Calculated properties

compound; space group; theory; optical reflectivity R at 450 nm [%]; optical reflectivity R at 550 nm [%]; optical reflectivity R at 633 nm [%]; optical reflectivity R at 650 nm [%]
orthorhombic CoPd; Cmmm; r2SCAN; 60; 62; 62; 63
monoclinic Mg₈Pd₂In; C2/m; r2SCAN; 75; 77; 77; 77
tetragonal SrRhIrP₂; I-4m2; r2SCAN; 35; 37; 42; 42
orthorhombic Y₃RhPt₂Zn₂In; Amm2; r2SCAN; 49; 42; 53; 55
Ti3Pt7; C2/m; r2SCAN; 60; 59; 57; 57
orthorhombic BaMgPd₂; Pmmn; r2SCAN; 39; 50; 52; 54
hexagonal ScTiSnN; P6₃mc; r2SCAN; 49; 49; 52; 53
tetragonal HfTi₂Ta; P4/mmm; r2SCAN; 45; 40; 52; 55